Computed values

Q: What does r²SCAN+rVV10 give for the reaction [C7H18NSi]* + Ru(EtCp)2 → EtCp* + [C7H18NSi]Ru(EtCp)* (Ru(EtCp)2 = bis(ethylcyclopentadienyl)ruthenium) at a full inhibitor layer of (diethylamino)trimethylsilane (bound by SiMe3(NEt2) → SiC7H18N* + ½ H2; 1.9 per nm²) on pristine Ru(0001) (surface cell area 1.57 nm²) (remark: not checked against measurements; from a constrained structure, not a true saddle)?
A: The transition-state energy (relative to the separated reactants) is 4.38 eV and the activation barrier (from the adsorbed state) is 5.04 eV.

Task: estimate the optB88-vdW//r²SCAN+rVV10 result for the reaction [C8H19O3P]* + Mo(CO)6 → [C8H19O3P]Mo(CO)5* + CO at a full inhibitor layer of octylphosphonic acid (bound by OctPO3H2 → OctPO3H2*; 4.5 per nm²) on a-Al2O3 slab with 7.2 surface OH per nm² (surface cell area 1.11 nm²) (remark: not checked against measurements; from a constrained structure, not a true saddle; one patch of a glass that a learned potential made; the reference layer relaxed to a lower form; the slab has a lower form).
Answer: transition-state energy (relative to the separated reactants) 4.58 eV and activation barrier (from the adsorbed state) 5.26 eV

Task: estimate the optB88-vdW//r²SCAN+rVV10 result for the reaction Ir(acac)3 → IrC5H7O2* + C5H7O2* + C5H7O2* (in which further bonds part too; Ir(acac)3 = tris(acetylacetonato)iridium) on bare TiN(100) surface (surface cell area 1.78 nm²) (remark: r2SCAN+rVV10 missed its lab check on barriers; a structure isn't fully relaxed).
Answer: transition-state energy (relative to the separated reactants) -3.39 eV

Q: What does rev-vdW-DF2//r²SCAN+rVV10 give for the reaction Ru(EtCp)2 → C14H17Ru* + H* (by C-H scission; Ru(EtCp)2 = bis(ethylcyclopentadienyl)ruthenium) at a full inhibitor layer of (dimethylamino)trimethylsilane (bound by SiMe3(NMe2) + H* → SiC3H9* + C2H7N; 2.7 per nm²), less one molecule per cell, on native oxide of molybdenum, modeled as amorphous MoO3 with 4.1 OH per nm² (surface cell area 1.46 nm²) (remark: not checked against measurements; a lower path may exist; a surface atom is drawn up, over an unknown barrier; from a constrained structure, not a true saddle; one patch of a glass that a learned potential made)?
A: The transition-state energy (relative to the separated reactants) is 0.22 eV, the activation barrier (from the adsorbed state) is 1.29 eV and the shift of the transition-state energy by the inhibitor (inhibited less uninhibited surface, each at its best site) is -0.03 eV.

Q: What does rev-vdW-DF2//r²SCAN+rVV10 give for the reaction O-[C3H9Si]* + Hf(NMe2)4 → O-Hf(NMe2)3* + [C3H9Si]NMe2 (Hf(NMe2)4 = tetrakis(dimethylamido)hafnium) at a full inhibitor layer of (dimethylamino)trimethylsilane (bound by SiMe3(NMe2) + H* → SiC3H9* + C2H7N; 2.8 per nm²), less one molecule per cell, on wurtzite CoO(0001) with 5.7 bridging OH per nm² (a model of native cobalt oxide) (surface cell area 1.40 nm²) (remark: not checked against measurements; this method nearly closes the oxide's gap)?
A: The transition-state energy (relative to the separated reactants) is 0.50 eV, the activation barrier (from the adsorbed state) is 0.70 eV, the reaction energy (from the separated reactants to the adsorbed products) is -0.08 eV and the reaction energy (from the separated reactants to the separated products) is -0.77 eV.

Q: What does r²SCAN+rVV10 give for the reaction [C6H5N]H* + HfCl4 → [C6H5N]HfCl3* + HCl at a full inhibitor layer of aniline (bound by aniline → C6H6N* + H*; 3.6 per nm²) on clean (111) face of CoSi2 exposing a Si-Co-Si triple layer (surface cell area 1.10 nm²) (remark: not checked against measurements; from a constrained structure, not a true saddle; the true top may be higher)?
A: The transition-state energy (relative to the separated reactants) is 1.14 eV and the activation barrier (from the adsorbed state) is 1.84 eV.

Task: estimate the rev-vdW-DF2//r²SCAN+rVV10 result for the reaction Ru(C5H5)* + H2 → RuH(C5H5)* + H* (with that H on an atom that held the fragment) on amorphous TiO2, 4.1 OH per nm², after the RuCp2 reaction O-H* + RuCp2 → O-Ru(C5H5)* + CpH (surface cell area 1.46 nm²) (remark: not checked against measurements; a lower path may exist; one patch of a glass that a learned potential made).
Answer: transition-state energy (relative to the separated reactants) 0.69 eV

Task: estimate the optB88-vdW//r²SCAN+rVV10 result for the reaction MoO2Cl2 → MoOCl2* + O* at a full inhibitor layer of aniline (bound by aniline → C6H6N* + ½ H2; 3.9 per nm²) on Mo(110), with half a layer of O in threefold hollows (2×1) (1.82 nm² cell) (remark: not checked against measurements; the top may be a constrained point on the way into the layer).
Answer: transition-state energy (relative to the separated reactants) 0.49 eV and shift of the transition-state energy by the inhibitor (inhibited less uninhibited surface, each at its best site) 2.37 eV

Q: What does ωB97M-V//r²SCAN+rVV10 give for the reaction [C5H7O2]* + HfCpCl3 → Cl* + [C5H7O2]Hf(C5H5)Cl2* (HfCpCl3 = trichloro(cyclopentadienyl)hafnium) at a full inhibitor layer of acetylacetone (enol) (bound by Hacac + OH* → C5H7O2* + H2O; 3.3 per nm²) on a-HfO2 slab with 6.7 surface OH per nm² (surface cell area 1.19 nm²) (remark: not checked against measurements; from a constrained structure, not a true saddle; one patch of a glass that a learned potential made; the true top may be higher)?
A: The transition-state energy (relative to the separated reactants) is 0.61 eV.

Task: estimate the optB88-vdW//r²SCAN+rVV10 result for the reaction N-H* + Hf(NMe2)4 → N-Hf(NMe2)3* + HNMe2 (Hf(NMe2)4 = tetrakis(dimethylamido)hafnium) at a full inhibitor layer of 1,2-ethanedithiol (bound by ethanedithiol + NH2* → C2H5S2* + NH3; 3.4 per nm²), less one molecule per cell, on amorphous Si3N4 film surface with NH2 and NH site densities of 4.3 and 4.3 nm⁻², respectively (surface cell area 1.16 nm²) (remark: not checked against measurements; its edge-sharing tetrahedra may be unusually reactive; one patch of a glass that a learned potential made; the reference layer relaxed to a lower form; the slab has a lower form).
Answer: transition-state energy (relative to the separated reactants) 0.93 eV, activation barrier (from the adsorbed state) 2.10 eV, shift of the transition-state energy by the inhibitor (inhibited less uninhibited surface, each at its best site) 1.87 eV, reaction energy (from the separated reactants to the adsorbed products) -0.37 eV and reaction energy (from the separated reactants to the separated products) 0.02 eV

Task: estimate the optB88-vdW//r²SCAN+rVV10 result for the reaction C9H13O3Si* + H2O → SiPh(OMe)3 + OH* at a full inhibitor layer of trimethoxy(phenyl)silane (bound by SiPh(OMe)3 → SiC9H13O3* + ½ H2; 1.3 per nm²) on pristine W(110) (surface cell area 1.48 nm²) (remark: r2SCAN+rVV10 missed its lab check on layers' densities and losses; a higher saddle may lie on the way; crowded by its periodic images; some of the layer's molecules broke further as it was packed).
Answer: transition-state energy (relative to the separated reactants) 0.06 eV

Q: What does HSE06-D3(BJ)//r²SCAN+rVV10 give for the reaction O-H* + RuCp2 → O-Ru(C5H5)* + CpH (RuCp2 = bis(cyclopentadienyl)ruthenium) on hydroxylated rutile SnO2(110) surface, terminal OH density 4.7 nm⁻² and bridging OH density 4.7 nm⁻² (surface cell area 1.29 nm²) (remark: r2SCAN+rVV10 missed its lab check on barriers; other bonds change too; sensitive to the slab's thickness)?
A: The transition-state energy (relative to the separated reactants) is 1.16 eV.

Task: estimate the rev-vdW-DF2//r²SCAN+rVV10 result for the reaction Ru(tmm)(CO)3 → Ru(tmm)(CO)2* + CO* (Ru(tmm)(CO)3 = tricarbonyl(trimethylenemethane)ruthenium) at a full inhibitor layer of aniline (bound by aniline → C6H6N* + ½ H2; 3.9 per nm²), less one molecule per cell, on bare Cu(100) (1.01 nm² cell) (remark: not checked against measurements; the inhibitors move aside, over an unknown barrier; the top may be a constrained point on the way into the layer).
Answer: transition-state energy (relative to the separated reactants) 0.01 eV and shift of the transition-state energy by the inhibitor (inhibited less uninhibited surface, each at its best site) 0.51 eV

Task: estimate the r²SCAN+rVV10 result for the reaction [C6H5O]* + HfCl4 → Cl* + [C6H5O]HfCl3 at a full inhibitor layer of phenol (bound by phenol + OH* → C6H5O* + H2O; 4.1 per nm²) on a-SiO2 slab with 4.1 surface OH per nm² (surface cell area 1.45 nm²) (remark: not checked against measurements; one patch of a glass that a learned potential made; the slab has a lower form).
Answer: transition-state energy (relative to the separated reactants) 1.78 eV, activation barrier (from the adsorbed state) 2.33 eV, reaction energy (from the separated reactants to the adsorbed products) 0.15 eV and reaction energy (from the separated reactants to the separated products) 0.73 eV

Task: estimate the rev-vdW-DF2//r²SCAN+rVV10 result for the reaction HfCl4 → HfCl3* + Cl* at a full inhibitor layer of butanethiol (bound by BuSH → C4H9S* + ½ H2; 6.5 per nm²) on bare NiAl(110) surface (surface cell area 0.92 nm²) (remark: not checked against measurements; an inhibitor lifts off the surface, over an unknown barrier; from a constrained structure, not a true saddle; includes a rearrangement of the surface; its electronic state is in doubt; the inhibitors move aside, over an unknown barrier).
Answer: transition-state energy (relative to the separated reactants) 2.82 eV, activation barrier (from the adsorbed state) 3.12 eV and shift of the transition-state energy by the inhibitor (inhibited less uninhibited surface, each at its best site) 3.77 eV

Task: estimate the r²SCAN+rVV10 result for the reaction MoO2Cl2 → MoO2Cl2* (between the inhibitors) at a full inhibitor layer of butanal (bound by butanal → C4H7O* + ½ H2; 6.1 per nm²), less one molecule per cell, on bare Co(0001) (1.47 nm² cell) (remark: not checked against measurements; the inhibitors move aside, over an unknown barrier; the reference layer relaxed to a lower form; the top may be a constrained point on the way into the layer).
Answer: transition-state energy (relative to the separated reactants) 0.08 eV and activation barrier (from the adsorbed state) 0.52 eV

Task: estimate the rev-vdW-DF2//r²SCAN+rVV10 result for the reaction MoO2Cl2 → MoO2Cl* + Cl* at a full inhibitor layer of bis(dimethylamino)dimethylsilane (bound by SiMe2(NMe2)2 → SiC4H12N* + C2H6N*; 1.3 per nm²) on bare TaN(100), cubic phase, distorted (surface cell area 1.54 nm²) (remark: not checked against measurements; from a constrained structure, not a true saddle; its electronic state is in doubt; the ideal slab's distortion is peculiar to this cell).
Answer: transition-state energy (relative to the separated reactants) -4.85 eV and shift of the transition-state energy by the inhibitor (inhibited less uninhibited surface, each at its best site) 0.07 eV

Q: What does r²SCAN+rVV10 give for the reaction Ru(EtCp)2 → Ru(EtCp)* + EtCp* (Ru(EtCp)2 = bis(ethylcyclopentadienyl)ruthenium) at a full inhibitor layer of aniline (bound by aniline → C6H6N* + H*; 2.7 per nm²), less one molecule per cell, on bare NiSi(010), in the setting Pnma, whose b is the shortest axis (1.13 nm² cell) (remark: not checked against measurements; from a constrained structure, not a true saddle; the slab has a lower form)?
A: The transition-state energy (relative to the separated reactants) is -0.14 eV and the shift of the transition-state energy by the inhibitor (inhibited less uninhibited surface, each at its best site) is 1.74 eV.

Q: What does HSE06-D3(BJ)//r²SCAN+rVV10 give for the reaction Si-H* + MoF6 → Si-F* + MoHF5 on H-terminated 4H-SiC(0001) (one H per surface Si atom) (surface cell area 0.98 nm²) (remark: r2SCAN+rVV10 missed its lab check on barriers; on the hexagonally stacked one of this polytype's two terraces)?
A: The transition-state energy (relative to the separated reactants) is 1.04 eV.

Task: estimate the rev-vdW-DF2//r²SCAN+rVV10 result for the reaction O-[C5H13O2Si]* + MoO2Cl2 → O-MoO2Cl* + [C5H13O2Si]Cl at a full inhibitor layer of trimethoxy(propyl)silane (bound by Si(nPr)(OMe)3 + H* → SiC5H13O2* + CH4O; 2.0 per nm²) on native oxide of tungsten, modeled as amorphous WO3 with 4.1 OH per nm² (surface cell area 1.46 nm²) (remark: not checked against measurements; an unconfirmed saddle; one patch of a glass that a learned potential made).
Answer: transition-state energy (relative to the separated reactants) 1.17 eV and activation barrier (from the adsorbed state) 1.71 eV

Task: estimate the r²SCAN+rVV10 result for the reaction O-H* + HfCl4 → O-HfCl3* + HCl at a full inhibitor layer of (dimethylamino)trimethylsilane (bound by SiMe3(NMe2) + H* → SiC3H9* + C2H7N; 2.8 per nm²), less one molecule per cell, on hydroxylated wurtzite ZnO(0001), with 5.6 bridging OH per nm² (1.44 nm² cell) (remark: not checked against measurements; from a constrained structure, not a true saddle; the polar slab has an unscreened field; the products lie above the transition state).
Answer: transition-state energy (relative to the separated reactants) -2.75 eV and shift of the transition-state energy by the inhibitor (inhibited less uninhibited surface, each at its best site) 0.12 eV

Task: estimate the r²SCAN+rVV10 result for the reaction [C4H9S]* + MoO2Cl2 → Cl* + [C4H9S]MoO2Cl at a full inhibitor layer of butanethiol (bound by BuSH + OH* → C4H9S* + H2O; 5.8 per nm²) on hydroxyl-covered hexagonal La2O3(0001) (OH coverage 10.0 nm⁻²) (surface cell area 1.20 nm²) (remark: not checked against measurements; from a constrained structure, not a true saddle; the constraint may raise the top; the slab has a lower form; the surface has many forms, and lower ones may exist).
Answer: transition-state energy (relative to the separated reactants) 0.81 eV and activation barrier (from the adsorbed state) 1.13 eV

Task: estimate the optB88-vdW//r²SCAN+rVV10 result for the reaction Hf(NMe2)4 → C8H23HfN4* + H* (by C-H scission; Hf(NMe2)4 = tetrakis(dimethylamido)hafnium) at a full inhibitor layer of butanethiol (bound by BuSH → C4H9S* + H*; 2.5 per nm²), less one molecule per cell, on bare TiC(100) surface (surface cell area 1.21 nm²) (remark: not checked against measurements).
Answer: transition-state energy (relative to the separated reactants) -0.03 eV, shift of the transition-state energy by the inhibitor (inhibited less uninhibited surface, each at its best site) 1.33 eV and reaction energy (from the separated reactants to the adsorbed products) -0.15 eV

Q: What does optB88-vdW//r²SCAN+rVV10 give for the reaction [C5H7O2]* + Ru(tmm)(CO)3 → [C5H7O2]Ru(tmm)(CO)2* + CO (Ru(tmm)(CO)3 = tricarbonyl(trimethylenemethane)ruthenium) at a full inhibitor layer of acetylacetone (enol) (bound by Hacac + OH* → C5H7O2* + H2O; 2.5 per nm²) on OH-terminated disordered RuO2 layer on Ru(0001) at 3.8 OH/nm², modelling native ruthenium oxide (surface cell area 1.57 nm²) (remark: not checked against measurements; its electronic state is in doubt; one patch of a glass that a learned potential made)?
A: The transition-state energy (relative to the separated reactants) is 0.36 eV, the activation barrier (from the adsorbed state) is 1.53 eV, the reaction energy (from the separated reactants to the adsorbed products) is -0.04 eV and the reaction energy (from the separated reactants to the separated products) is 0.39 eV.